First-principles data

r2SCAN meta-GGA gives CuNaNb₂S₄ (#11) a net magnetic moment μ of 0.00 Bohr magnetons per atom. HSE06 hybrid DFT gives AgBa₁₅O₄₀ReW₇ (#8) a formation energy per atom of -2.60 eV/atom. r2SCAN meta-GGA predicts that Al₃₂Co₁₅Zr₁₂ (#166) has an average volume per atom of 14.8 Å3/atom. the study of a defect in DD-RSH-CAM (with r2SCAN's lattice and size correction) gives a H interstitial (Hᵢ) in O₁₂Si₅Ti (#5) a DD-RSH-CAM donor ionization energy of 4.66 eV, a defect acceptor ionization energy EA − EV from DD-RSH-CAM of 8.23 eV and a deepest defect level from the nearest band edge (DD-RSH-CAM) of 4.66 eV. r2SCAN meta-GGA gives Fe3Ir5 (Cmmm) a Fermi velocity (RMS average) of 2.51 10⁵ m/s, a plasma frequency along the a axis of 3.08 eV, an ωp (E ∥ b) of 3.35 eV and an unscreened plasma frequency along c of 3.17 eV. Experiment gives ZnSnP2 (chalcopyrite, I-42d) a bulk modulus of 69.4 GPa (298 K). r2SCAN+rVV10 gives zinc tin phosphide (ZnSnP₂) (#160) a compression modulus of 73 GPa. r2SCAN meta-GGA predicts that KN₂OZr₂ (#156) has a net magnetic moment μ of 0.00 Bohr magnetons per atom. r2SCAN meta-GGA gives the (001) facet of As₂Rh₂Sr (#139) a γ_surf of 0.67 J m-2. r2SCAN+rVV10 gives I₆PdRb₈ (#221) a formation energy per atom of -1.30 eV/atom. r2SCAN meta-GGA predicts that GdCu2O4 (C2/c) has a calculated minimum direct energy gap of 0.48 eV. r2SCAN meta-GGA predicts that CsBaSiTe3 (C2/m) has a rigidity modulus of 8 GPa and a Young modulus of 20 GPa. r2SCAN meta-GGA predicts that AlIr₂Si (#123) has a formation energy per atom of -0.72 eV/atom.